## BiRuTe (P21/c), temperature: 600, bands: hse06, carriers: electrons, doping: 19
r2SCAN's bands fitted to HSE06's (without spin-orbit coupling) results
band gap of the bands used, in HSE06: 0.80 eV

## Sr3(BO3)As (P63/mmc, #194), temperature: 900, bands: hse06, carriers: holes, doping: 19
r2SCAN's bands fitted to HSE06's (without spin-orbit coupling) results
band gap of the bands used, in HSE06: 2.81 eV

## Bi2Te2Se (R-3m, #166), temperature: 600, bands: hse06, carriers: electrons, doping: 19
r2SCAN's bands fitted to HSE06's (without spin-orbit coupling) results
band gap of the bands used, in HSE06: 0.38 eV

## Zn2Al2S5 (P21), temperature: 300, bands: hse06, carriers: electrons, doping: 19
r2SCAN's bands fitted to HSE06's (without spin-orbit coupling) results
band gap of the bands used, in HSE06: 4.29 eV

## W2SbAs3O12 (Pm, #6), temperature: 900, bands: hse06, carriers: electrons, doping: 19
r2SCAN's bands fitted to HSE06's (without spin-orbit coupling) results
band gap of the bands used, in HSE06: 3.36 eV

## CuGa3P2Se2 (P-4m2), temperature: 600, bands: hse06, carriers: holes, doping: 19
r2SCAN's bands fitted to HSE06's (without spin-orbit coupling) results
band gap of the bands used, in HSE06: 1.57 eV

## Zn4TeS3 (Pmn21), temperature: 600, bands: hse06, carriers: holes, doping: 19
r2SCAN's bands fitted to HSE06's (without spin-orbit coupling) results
band gap of the bands used, in HSE06: 2.91 eV

## NaZn2GaTe4 (I-42m, #121), temperature: 300, bands: hse06, carriers: holes, doping: 19
r2SCAN's bands fitted to HSE06's (without spin-orbit coupling) results
band gap of the bands used, in HSE06: 1.90 eV